First-principles data

Calculations on As1 In1 Pd5 (#123) with r2SCAN yield an ε″ (interband, 0.5 eV) of 29, an ε″ (interband, 0.75 eV) of 41, an ε″ (interband, 1 eV) of 76, an ε″ (interband, 1.25 eV) of 46, an ε″ (interband, 1.5 eV) of 34 and an ε″ (interband, 2 eV) of 27.
With r2SCAN+rVV10, we obtain for Ba2 Sr1 Te3 (#71) a modulus of elasticity in shear of 19.8 GPa, a modulus of elasticity in tension of 49.7 GPa, a Poisson's ratio (μ) of 0.25, a ρ$_{calc}$ of 5.01 g/cc, a bulk modulus of elasticity of 33.6 GPa and an elastic anisotropy index Aᵁ of 1.4.
Calculations on Pt6 Zn5 Zr1 (#65) with r2SCAN yield a number of 4d electrons per zirconium atom in filled states of 3.1, a Zr 4d-band center vs. E$_{F}$ (occupied states) of -3.82 eV, a number of 5d electrons per platinum atom in filled states of 9.2, a Pt 5d-band center vs. E$_{F}$ (occupied states) of -3.74 eV, a number of 3d electrons per zinc atom in filled states of 10 and a Zn 3d-band center vs. E$_{F}$ (occupied states) of -7.62 eV.
With r2SCAN, we obtain for Fe1 Ga1 Ir2 (#123) a ρλ along the worst axis of 27.2 ×10⁻¹⁶ Ω m² and a spin polarization of the current of 18 %.
With r2SCAN, we obtain for Ac1 Ag1 Mo2 O8 (#164) a mean atomic volume of 18.6 Å^3/atom.
Calculations on C$_{8}$H$_{24}$AsGaSi$_{2}$ (#2) with r2SCAN+rVV10 shifted to the HSE06 gap yield a direct absorption onset at α = 1 μm⁻¹ of 5.15 eV, a computed energy difference ΔE (absorption onset minus band gap) of 0.09 eV, a direct absorption onset at α = 10 μm⁻¹ of 5.72 eV, a direct optical absorption coefficient α at λ = 589 nm of 0.00 per μm and a limiting efficiency of a 0.5-micrometre-thick solar cell based on the direct absorption spectrum of 0.0 %.
Calculations on Co1 Cr1 Ti2 (#123) with r2SCAN yield a number of 3d electrons per titanium atom in filled states of 2.9, a Ti 3d-band center vs. E$_{F}$ (occupied states) of -1.89 eV, a number of 3d electrons per chromium atom in filled states of 5.3, a Cr 3d-band center vs. E$_{F}$ (occupied states) of -1.63 eV, a number of 3d electrons per cobalt atom in filled states of 7.8 and a Co 3d-band center vs. E$_{F}$ (occupied states) of -2.34 eV.
With r2SCAN, we obtain for V2Cr4Al3C3 (C2/c) a number of 2p electrons per carbon atom in filled states of 3.2 and a C 2p-band center vs. E$_{F}$ (occupied states) of -4.94 eV.
With r2SCAN, we obtain for Rh1 Ru4 Zr5 (#123) a compression modulus of 190 GPa.
Calculations on Cl3 Ge1 Rb1 (#11) with r2SCAN+rVV10 yield a conduction-band density-of-states effective mass of 2.6 m0, a N$_{C}$ (300 K) of 1.1e+20 per cm³, an energy offset of the second conduction band from the first of 0.03 eV, an effective mass of a hole (m*$_{h}$) of 2.7 m0, a hole DOS effective mass of 5.3 m0 and an effective density of states in the valence band at 300 K of 3.1e+20 per cm³.
With r2SCAN, we obtain for Hf4CuGa3 (Pmm2) a C$_{44}$ of 72.4 GPa, a C$_{55}$ of 75.6 GPa and a C$_{66}$ of 136 GPa.
Calculations on Al1 C4 Zr6 (#63) with r2SCAN yield a ρλ along the worst axis of 43.9 ×10⁻¹⁶ Ω m².
With r2SCAN, we obtain for Al3 Mn1 Ti6 (#11) a magnetic moment per atom of 0.00 μ_B/atom.
With r2SCAN, we obtain for Mg5Ag4Au (P4/mmm) a width of the photon-energy range with hyperbolic dispersion of 0.00 eV and an average interband ε₂ between 800 and 2500 nm of 17.
Calculations on C$_{13}$H$_{5}$F$_{5}$O$_{2}$ (#4) with r2SCAN+rVV10 yield a formation enthalpy of -0.46 eV atom⁻¹.
Calculations on Au1 Bi1 S2 (#1) with r2SCAN+rVV10 yield a minimum gold–sulfur bond distance d$_{min}$ of 2.30 Å and a minimum bismuth–sulfur bond distance d$_{min}$ of 2.58 Å.